First-principles data

compound & symmetry & system & functional & remark & result \\
\hline
the reaction Mo(CH2CHCHCH2)3* → Mo(CH2CHCHCH2)2(CH2CHCCH2)* + H* on Mo(110) precovered with 1.7 CH2CHCHCH2 per nm² & - & 1.75 nm² cell & optB88-vdW//rev-vdW-DF2 & the same calculation in rev-vdW-DF2 missed its lab check on clean surfaces' barriers; the clean surface was searched harder than the layer & transition-state destabilisation relative to the clean surface, both energies referenced to the gas (positive = less stable) 2.35 eV \\
GaN with 16.7% cation-site In doping in the layered-hexagonal (h-BN-type) phase, layers held planar & - & clamped to the wurtzite phase's (0001) plane at +3% biaxial strain, one quasi-random Ga40In8N48 cell & DFT-PBEsol & not checked against measurements & lattice constant a 3.338 angstrom; cell parameter c 4.881 angstrom \\
isolated Sb adatom at the B-type step (triangular microfacet) on Ag(111) & - & - & transition-state theory on r2SCAN+rVV10 & this method missed its lab check on barriers; only a scale, as the barrier is under 3 kT & k$_{terrace}$ per path for hopping (T = 25 °C) 4.1e+11 s⁻¹; k$_{terrace}$ per path for hopping (T = 100 °C) 5.5e+11 s⁻¹; k$_{terrace}$ per path for hopping (T = 250 °C) 7.7e+11 s⁻¹; k$_{terrace}$ per path for hopping (T = 400 °C) 9.3e+11 s⁻¹ \\
bulk Y$_2$O$_3$ crystal & Ia-3 & etch reaction 1/2 Y2O3(s) + 3 HCl(g) + 2 N2H4(g) → YCl3(N2H4)2(g) + 1.5 H2O(g) & RPBE//r2SCAN+rVV10 & only r2SCAN+rVV10 has a lab check's verdict & ΔE$_{rxn}$ per atom removed (overall reaction) -1.77 eV \\